Simulation summary

Zr2VC (space group #194)
functional: MACE-MPA-0 (machine-learned potential)
minimum optical phonon frequency ω_min at the Γ point (imaginary modes negative): -56.15 cm^-1